DFT results

Crystal, Symmetry, Method, Mean interlayer distance [angstrom]
ordered PtS0.75Se0.75Te0.5, "Cm, #8", r2SCAN+D3(BJ), 10.43
MnGeS4, "C2/m, #12", r2SCAN+rVV10, 5.692
ordered W0.5Mo0.5S0.5Se1.5, "P2_1/m, #11", r2SCAN+D3(BJ), 6.460
CdSn2O2Br2, C2/m, r2SCAN+rVV10, 6.708
Hf3TiS2Se6, C2/m, HSE06+D3, 6.249
SnSe, P21/m, r2SCAN+rVV10, 5.835
Mo3S5Te, Cm, HSE06+D3, 6.494
BiSb3Se4Te2, "Cm, #8", HSE06+D3, 10.04
CoSI, "C2/m, #12", r2SCAN+rVV10, 6.077
ordered Hf0.5Zr0.5STe, "P2/m, #10", r2SCAN+D3(BJ), 6.496
Hf2TaSn2Se10, "C2/m, #12", r2SCAN+D3(BJ), 6.179
Nb2Mo3Se10, "Cm, #8", r2SCAN+D3(BJ), 6.398
ordered Hf0.5Ti0.5SeTe, "Cm, #8", r2SCAN+D3(BJ), 6.481
HfTaSnSe6, "Cm, #8", r2SCAN+D3(BJ), 6.159
Zr2TaSe6, "C2/m, #12", r2SCAN+D3(BJ), 6.339
Sb2OSSe, C2/m, HSE06+D3, 5.463
Pd3NiSe8, "C2/m, #12", r2SCAN+D3(BJ), 4.897
ZrSnSSe3, Pm, HSE06+D3, 6.307
ordered W0.2Mo0.8SSe, "Cm, #8", r2SCAN+D3(BJ), 6.356
MoTlOCl4, "C2, #5", r2SCAN+rVV10, 5.558
AgAuCl4, C2/c, HSE06+D3, 5.562
ordered Hf0.6Zr0.4S1.2Te0.8, "Cm, #8", rVV10, 6.407
InSbS, "Cm, #8", HSE06+D3, 6.567
ordered Sn0.5Ge0.5SSe, "P2_1/m, #11", r2SCAN+rVV10, 6.052
KOsOCl4, "C2/m, #12", r2SCAN+D3(BJ), 5.789
Au2SbF8, "C2/m, #12", rev-vdW-DF2, 3.886
RhTeBr, "P2_1/m, #11", HSE06+D3, 7.387
N2S3Cl2, P21, HSE06+D3, 4.416
Cu2ZrS3, P21/m, HSE06+D3, 5.749
ordered W0.5Mo0.5S1.5Se0.5, "Pm, #6", rev-vdW-DF2, 6.254
Ti2Pt3Se10, C2/m, r2SCAN+D3(BJ), 5.759
ZrSeTe, P21/m, r2SCAN+D3(BJ), 6.587